Simulation summary

According to r2SCAN+rVV10, the etch step (*Si)2(*SiH)Si(CH3) + HCl(g) → (*Si)2SiCl(CH3) + *SiH2 (HCl breaking the Si-Si dimer bond) on dimerized Si(100)-(2×1) with one terminal Si-H bond per dimer atom (in-plane cell area of 1.18 nm²) has a change in zero-point energy from the adsorbed reactant to the transition state of -0.05 eV, a ZPE correction to the transition-state energy relative to the separated reactants of -0.02 eV, a ΔZPE for reactant adsorption of 0.03 eV and a vibrational zero-point correction to the product energy with respect to the infinitely separated reactants of 0.08 eV.
According to r2SCAN+rVV10, the reaction O-H* + (O)2BCl* → (O)3B* + HCl (later ligand exchange; following O-H* + BCl3 → O-BCl2* + HCl and then O-H* + O-BCl2* → (O)2BCl* + HCl; the grafted B is bonded to two O of the surface) on amorphous SiO2 with 4.1 OH per nm² (1.45 nm² cell) (remark: one patch of a glass that a learned potential made) has a ZPE correction to the activation barrier, measured from the start of the path of -0.12 eV.